Simulation summary

bare Mo(110), reaction Ru(EtCp)2 → C14H17Ru* + H* (by C-H scission; Ru(EtCp)2 = bis(ethylcyclopentadienyl)ruthenium) at a full inhibitor layer of trimethoxy(propyl)silane (bound by Si(nPr)(OMe)3 → SiC5H13O2* + CH2O* + ½ H2; 2.0 per nm²), 1.54 nm² cell by r2SCAN+rVV10 (remark: an unconfirmed saddle) → q_Bader of the reacting Mo atom at the transition state 0.24 e, q_Bader of the reacting C atom at the transition state -0.34 e, q_Bader of the reacting H atom at the transition state -0.14 e
OH-terminated amorphous SiO2 (4.1 OH nm⁻²), reaction O-H* + MoF6 → O-MoF5* + HF at a full inhibitor layer of acetylacetone (enol) (bound by Hacac → C5H7O2* + H*; 0.7 per nm²), 1.45 nm² cell by r2SCAN+rVV10 (remark: one patch of a glass that a learned potential made; the slab has a lower form) → q_Bader of the reacting Mo atom at the transition state 3.19 e, q_Bader of the reacting F atom at the transition state -0.67 e
W (110), bare, reaction Mo(CO)6 → Mo(CO)5* + CO* at a full inhibitor layer of N,N-dimethylaniline (bound by PhNMe2 → C8H10N* + ½ H2; 2.0 per nm²), 1.48 nm² cell by r2SCAN+rVV10 → q_Bader of the reacting Mo atom at the transition state 1.45 e, q_Bader of the reacting C atom at the transition state 0.74 e
bare Pt(111), reaction MoCl5 → MoCl4* + Cl* at a full inhibitor layer of acetic acid (bound by AcOH → C2H3O2* + ½ H2; 7.2 per nm²), 1.67 nm² cell by r2SCAN+rVV10 (remark: a surface atom is drawn up, over an unknown barrier; an inhibitor lifts off the surface, over an unknown barrier; an unconfirmed saddle; includes a rearrangement of the surface; the inhibitors move aside, over an unknown barrier) → q_Bader of the reacting Mo atom at the transition state 1.98 e, q_Bader of the reacting Cl atom at the transition state -0.41 e
Ru(0001), with a quarter layer of O in hcp hollows (2×2), reaction MoF6 → MoF5* + F*, 1.01 nm² cell by r2SCAN+rVV10 → q_Bader of the reacting Mo atom at the transition state 2.70 e, q_Bader of the reacting F atom at the transition state -0.66 e
amorphous Ta2O5 with 4.7 OH per square nanometre, following O-H* + MoF6 → O-MoF5* + HF, reaction MoF5* + H2 → MoHF4* + HF, 1.27 nm² cell by r2SCAN+rVV10 (remark: one patch of a glass that a learned potential made; the precursor's own reaction is doubtful; the slab has a lower form) → q_Bader of the reacting Mo atom at the transition state 2.97 e, q_Bader of the reacting F atom at the transition state -0.69 e
amorphous Al2O3 with 7.2 OH per nm², reaction O-[C10H23Si]* + MoCl5 → O-MoCl4* + [C10H23Si]Cl at a full inhibitor layer of (dimethylamino)dimethyl(octyl)silane (bound by SiMe2(nOct)(NMe2) + H* → SiC10H23* + C2H7N; 2.7 per nm²), 1.11 nm² cell by r2SCAN+rVV10 (remark: an unconfirmed saddle; energies may be too low, as the slab itself rearranged; one patch of a glass that a learned potential made; the slab has a lower form) → q_Bader of the reacting Mo atom at the transition state 2.20 e
Cu (111), bare, reaction MoO2Cl2 → MoO2Cl* + Cl* at a full inhibitor layer of pyridine (bound by pyridine → C5H4N* + ½ H2; 4.7 per nm²), less one molecule per cell,, 1.48 nm² cell by r2SCAN+rVV10 (remark: the inhibitors move aside, over an unknown barrier) → q_Bader of the reacting Mo atom at the transition state 1.91 e, q_Bader of the reacting Cl atom at the transition state -0.61 e
β-Si3N4(0001) with 6.0 OH and 6.0 NH per nm², carrying the product of O-H* + MoOF4 → O-MoOF3* + HF, reaction MoOF3* + H2 → MoHOF2* + HF, 1.50 nm² cell by r2SCAN+rVV10 (remark: the precursor's own reaction is doubtful; the slab has a lower form) → q_Bader of the reacting Mo atom at the transition state 2.82 e, q_Bader of the reacting F atom at the transition state -0.73 e
clean (100)-oriented TiN surface, reaction MoCl5 → MoCl4* + Cl* at a full inhibitor layer of benzenethiol (bound by PhSH → C6H5S* + ½ H2; 2.8 per nm²), less one molecule per cell,, 1.78 nm² cell by r2SCAN+rVV10 (remark: an unconfirmed saddle; the inhibitors move aside, over an unknown barrier) → q_Bader of the reacting Mo atom at the transition state 1.38 e, q_Bader of the reacting Cl atom at the transition state -0.66 e
amorphous HfO2 with 6.7 OH per nm², carrying the product of O-H* + MoO2Cl2 → O-MoO2Cl* + HCl, reaction MoO2Cl* + H2 → MoHOCl(OH)*, 1.19 nm² cell by r2SCAN+rVV10 (remark: one patch of a glass that a learned potential made) → q_Bader of the reacting Mo atom at the transition state 2.60 e, q_Bader of the reacting O atom at the transition state -0.90 e
unmodified α-MoO3(010) surface, ligand transfer O* + TiF4 → O-TiF3* + F*, which hands F to a top Mo atom (originally bonded to 6 O), 1.29 nm² cell by r2SCAN+rVV10 (remark: the slab may be too thin) → q_Bader(Mo, reacting atom) at the TS 2.90 e, q_Bader(O, reacting atom) at the TS -1.01 e, q_Bader(Ti, reacting atom) at the TS 2.40 e, q_Bader(F, reacting atom) at the TS -0.64 e